Calculated properties

Within r²SCAN, orthorhombic Ba₂GeSe₄ (Ama2, no. 40) (remark: without LO-TO splitting) is found to have a top optical phonon of 278 cm-1.

hexagonal ZrNbAs₂ (P6₃mc, no. 186) was studied in PBEsol, where its lowest optical phonon at the zone centre (negative if imaginary) equals 96.98 cm⁻¹.